Calculated properties

formula, symmetry, theory, result
Cu2GaAsSe4, I-42m, HSE06, calculated least direct gap 1.09 eV; calculated band gap with spin-orbit coupling 0.48 eV
Ag1 In1 Sr2, No. 225, r2SCAN, nearest neighbours (Sr–Ag) 3.46 Å; nearest neighbours (Sr–In) 3.46 Å